compound, symmetry, system, method, remark, result, observed
BiTaO2Se2, -, sheet, DFT-PBE, -, density of states within about 0.2 eV of the Fermi level 0.236 states/eV per atom, -
L10 NiFe, P4/mmm, -, LDA (VWN), -, density of states within about 0.2 eV of the Fermi level 0.681 states/eV per atom; mean Fermi velocity 4.314 10⁵ m/s; spin polarisation near the Fermi level -23.87 %; largest spin moment on one atom 2.478 μB, "Fe0.5Ni0.5 (alloy, Fm-3m): ordered moment 2.6 μB (for Fe, neutron diffraction and magnetometry)"
GaP, "P63/mmc, no. 194", P = 3 GPa, WC, -, density of states within about 0.2 eV of the Fermi level 0.111 states/eV per atom, -
Hf3Zn, "Pmm2, no. 25", -, DFT-PBEsol, -, density of states within about 0.2 eV of the Fermi level 0.873 states/eV per atom; mean Fermi velocity 2.127 10⁵ m/s, -
VNbO4, "Cmmm, no. 65", +3% biaxial strain parallel to (010), PBE+rVV10L, -, density of states within about 0.2 eV of the Fermi level 0.578 states/eV per atom; spin polarisation near the Fermi level 86.69 %; largest spin moment on one atom 1.600 μB, -
LaHg2, "P6/mmm, no. 191", -, LAK, -, density of states within about 0.2 eV of the Fermi level 0.803 states/eV per atom, -
V2SbAsS6, "Cm, no. 8", -, DFT (LDA), -, density of states within about 0.2 eV of the Fermi level 0.599 states/eV per atom; spin polarisation near the Fermi level 95.35 %; largest spin moment on one atom 1.663 μB, -
TaWSe4, P-6m2, "+2% uniaxial strain along [11-20], other dimensions held", PBE+D3(BJ), -, "density of states within about 0.2 eV of the Fermi level 0.433 states/eV per atom; energy relative to the unstrained cell 4.166 meV/atom; uniaxial stress, positive in tension 3.281 GPa", -
CSi7, Pm, -, DFT-PBE, -, density of states within about 0.2 eV of the Fermi level 0.076 states/eV per atom, -
WSi2, "P6/mmm, no. 191", -, optB88-vdW, -, density of states within about 0.2 eV of the Fermi level 0.406 states/eV per atom; mean Fermi velocity 8.145 10⁵ m/s; energy relative to the P6222 structure 599.8 meV/atom, -
CrWN2, Pmm2, +3% shear strain between [010] and [001], DFT-PBEsol, doubtful, density of states within about 0.2 eV of the Fermi level 0.613 states/eV per atom; mean Fermi velocity 3.410 10⁵ m/s; energy relative to the unstrained cell 6.223 meV/atom; shear stress 7.334 GPa, -
YVS6, -, "atomically thin sheet, biaxially strained in plane by +4.8%", r2SCAN+rVV10, -, density of states within about 0.2 eV of the Fermi level 0.430 states/eV per atom; spin polarisation near the Fermi level 57.71 %; largest spin moment on one atom 1.153 μB, -
AgIn, "P4/mmm, no. 123", -, PW91, -, density of states within about 0.2 eV of the Fermi level 0.333 states/eV per atom; mean Fermi velocity 11.72 10⁵ m/s, -
TaNiAl2, I-4m2, +2% uniaxial strain along [110], DFT-PBE, -, "density of states within about 0.2 eV of the Fermi level 0.785 states/eV per atom; mean Fermi velocity 3.127 10⁵ m/s; energy relative to the unstrained cell 4.162 meV/atom; uniaxial stress, positive in tension 4.385 GPa", -
cubic perovskite BaMoO3, -, P = 15 GPa, PW91+U, -, density of states within about 0.2 eV of the Fermi level 0.357 states/eV per atom, -
C15 NbCo2, -, -, DFT-PBE, -, density of states within about 0.2 eV of the Fermi level 1.633 states/eV per atom; spin polarisation near the Fermi level -1.58 %; largest spin moment on one atom 0.063 μB, -